{"compound": "monoclinic CsAu2F7(001) slab", "space_group": "C2/c, #15", "system": "9.4 Å thick film", "method": "HISS+SOC", "theoretical bandgap [eV]": 5.06}
{"compound": "Cu2VS4", "system": "As-for-S substitution (As_S) in a sheet, substitution level 1/16", "method": "r2SCAN", "remark": "doubtful", "WF [eV]": 5.97}
{"compound": "rhombohedral Co3Al4", "space_group": "R3m, #160", "system": "Ni-for-Co substitution (Ni_Co) (site 3 of 3), Ni doping level: 16.7%", "method": "PBEsol", "density of states within about 0.4 eV of the Fermi energy [states/eV per atom]": 0.735, "spin polarization P close to the Fermi level [%]": -34.14, "net magnetic moment of the simulation cell (spin only) [Bohr magnetons]": 5.696, "maximum local spin moment [Bohr magnetons]": 1.394}
{"compound": "tetragonal TiAu2Al(110) slab", "space_group": "P4/mmm, #123", "system": "4.3 Å thick film", "method": "MS0", "remark": "doubtful", "density of states within about 0.2 eV of the Fermi energy [states/eV per atom]": 0.632, "spin polarization P close to the Fermi level [%]": -7.29}
{"compound": "ScInS3", "space_group": "P21/m", "system": "sheet, 1 layer", "method": "r2SCAN+D3(BJ)", "electron effective mass [m₀]": 0.70}
{"compound": "In5Ga2As3Sb4", "space_group": "Cm", "method": "HSE06", "theoretical electronic gap between occupied and empty levels [eV]": 0.027}
{"compound": "tetragonal Cd4OF6", "space_group": "P42/nmc, #137", "system": "neutral F monovacancy (V_F) (site 1 of 2), cell size N_atoms = 44", "method": "r2SCAN", "average displacement of first-nearest-neighbor atoms away from the defect site [Å]": 0.128, "maximum host-atom displacement [Å]": 0.216}
{"compound": "orthorhombic BaScAuSe3", "space_group": "Cmcm, #63", "system": "Sr-for-Ba substitution (Sr_Ba), substitution level 1/6", "method": "HSE06", "theoretical largest Eg near the Fermi energy [eV]": 1.623, "theoretical electronic gap between occupied and empty levels [eV]": 1.623}